Formula  Symmetry  Functional  Result
C18H12Lu2O14  #2  r2SCAN+rVV10  elastic stiffness constant C45 -4.1 GPa; elastic stiffness constant C46 0.7 GPa; elastic stiffness constant C56 -1.2 GPa
B6 Ti5  #65  r²SCAN  elastic stiffness constant C11 586 GPa; elastic stiffness constant C12 53.6 GPa; elastic stiffness constant C13 92.4 GPa; elastic stiffness constant C22 501 GPa; elastic stiffness constant C23 113 GPa; elastic stiffness constant C33 435 GPa